Simulation summary

MnCN2 (P63/mmc)
functional: RPA@r²SCAN
remark: not the ground state
formation energy: -0.2 eV/atom

BaSrAu$_3$Ge$_4$As (Pmm2, orthorhombic)
functional: DFT-r2SCAN
formation energy: -0.5 eV/atom

TiBi$_2$AlO$_6$ (R3, rhombohedral)
functional: optPBE-vdW
formation energy: -2.3 eV/atom

La6GdSe8 (Fm-3m)
functional: DFT-PBEsol
formation energy: -2.0 eV/atom

CCl3F3Si (C2/m)
functional: DFT (LDA)
remark: doubtful: it includes the strain energy of another functional's geometry
formation energy: -1.5 eV/atom

Sr$_2$CaO$_2$I$_2$ (C2/m, monoclinic)
functional: DFT-PBEsol
formation energy: -2.5 eV/atom

Ti$_4$WC$_4$N (R-3m, rhombohedral)
functional: DFT-r2SCAN
formation energy: -1.1 eV/atom

VCu$_7$ (Fm-3m, cubic)
functional: vdW-DF2
remark: doubtful: it includes the strain energy of another functional's geometry
formation energy: 0.2 eV/atom

W2RuNi2Si4 (P3m1)
functional: DFT-r2SCAN
formation energy: -0.1 eV/atom

ZrTiMn$_2$Co$_2$ (Pc, monoclinic)
functional: DFT-r2SCAN
remark: doubtful: it includes the strain energy of another functional's geometry
formation energy: -0.1 eV/atom

Au$_4$Si$_3$Sb (I4/mmm, tetragonal)
functional: DFT-PBEsol
formation energy: 0.1 eV/atom

LaAuSe$_2$ (Pc, monoclinic)
functional: DFT-HSE06
formation energy: -1.4 eV/atom

SbTeO (I4/mmm, tetragonal)
functional: DFT-PBEsol
formation energy: -0.6 eV/atom

Ta$_{11}$Mn (Cmmm, orthorhombic)
functional: MACE-MPA-0 (machine-learned potential)
formation energy: 0.0 eV/atom

RbCuMnTe$_2$ (I-4m2, tetragonal)
functional: TPSS
remark: doubtful: it includes the strain energy of another functional's geometry
formation energy: -0.5 eV/atom

Na$_2$Pd$_3$O$_4$ (Immm, orthorhombic)
functional: DFT-PBEsol
formation energy: -0.9 eV/atom

RaSrSTe (R3m, rhombohedral)
functional: PET-MAD-S 1.6+D3(BJ) (machine-learned potential)
formation energy: -2.2 eV/atom

InGaAlSb$_3$ (P3m1, trigonal)
functional: WC
remark: doubtful: it includes the strain energy of another functional's geometry
formation energy: -0.1 eV/atom

Ge$_2$MoTe$_4$ (C2/m, monoclinic)
functional: GAM
formation energy: 0.2 eV/atom

Li$_3$PuO$_4$ (I4/mmm, tetragonal)
functional: DFT-PBEsol
formation energy: -2.5 eV/atom

MgZn3Se4 (P-4m2)
functional: DFT-HSE06
formation energy: -1.0 eV/atom

K$_4$Na$_2$PBi (P-6m2, hexagonal)
functional: DFT-r2SCAN
formation energy: -0.5 eV/atom

Co$_2$HfZr$_2$S$_8$ (C2/m, monoclinic)
functional: DFT-PBEsol
formation energy: -1.2 eV/atom

BaSr$_2$Sc$_4$O$_9$ (R-3m, rhombohedral)
functional: DFT-PBEsol
formation energy: -3.3 eV/atom